Computed values

At the full matrix elements in PBEsol, on HSE06's bands level, 2H-SiC (P6<sub>3</sub>mc) (carriers: electrons) shows an electron mobility calculated with full electron–phonon matrix elements of 1700 cm2/V·s.